Simulation summary

## iron silicide Fe2Si in P-62m, hexagonal
DFT-PBEsol results
net spin moment: 1.29 μB/atom

## Pt-Ga compound Pt3Ga, slab model of the (101) surface, approx. thickness 9 Å, Co instead of the outermost Pt
DFT-HSE06 results
net spin moment: 0.61 μB/atom

## silver iron oxide AgFeO2, slab model of the (001) surface, slab thickness of about 10 Å, indexed in the ordered cell, Ag atoms nearest the surface replaced with Na
optPBE-vdW results
net spin moment: 0.50 μB/atom

## CrAsTe in P213, (001) surface, 6.3 Å film
DFT-HSE06 results
net spin moment: 1.00 μB/atom

## AlCrGaInO6 in R3, rhombohedral
r²SCAN+SOC results
net spin moment: 0.30 μB/atom

## titanium vanadium oxide TiVO4 in C2/m, monoclinic, (001) surface, 18.5 Å thick film
DFT-r2SCAN results
net spin moment: 0.17 μB/atom

## Ru4FeGa5 in P4/mmm
DFT-r2SCAN results
net spin moment: 0.26 μB/atom

## Zr-Co-Ni compound ZrCo2Ni4 in I4/mmm, tetragonal, (101) surface, 7.3 Å thick film
DFT-PBEsol results
net spin moment: 0.63 μB/atom